Within r²SCAN, an In atom (neighbours O at 2.10, 2.12, 2.14, 2.15 and 2.18 Å; nearest metal Zn at 3.10 Å; 4.58 Å from the defect) at an O vacancy with one H 3.3 Å away (charge 0; as H on metal; the missing O was bonded to 1 Ga and 3 Zn; the metals nearest to the vacant site are Ga at 1.7 Å, In at 1.9 Å, Zn at 2.2 Å, Ga at 3.3 Å and In at 3.8 Å) in amorphous In-Ga-Zn-O (In:Ga:Zn = 3:2:1) (remark: a learned potential made the glass; this form is never the stable one in HSE06) is found to have a local s spin magnetization inside the PAW sphere of 0.003 electrons, a spin-up minus spin-down p occupancy of the atom's PAW sphere of 0.002 electrons and a d-projected spin population within the atomic PAW sphere of 0.001 electrons.
Within LAK on r2SCAN geometries, an H atom (neighbours In at 1.78 Å (which has 4 O), Zn at 1.88 Å (4 O); nearest O at 2.44 and 2.65 Å) at an O vacancy holding one H (charge 0; as H on metal; the missing O was bonded to 2 In and 2 Zn; nearest metals In at 2.0 Å, Zn at 2.2 Å, Zn at 2.2 Å, In at 2.2 Å and Ga at 2.7 Å) in InGaZnO₄ (amorphous, low density, 5.24 g/cm³) (remark: a learned potential made the glass; it may ionize in a larger cell; this form is never the stable one in HSE06) is found to have a local s spin magnetization inside the PAW sphere of 0.005 electrons.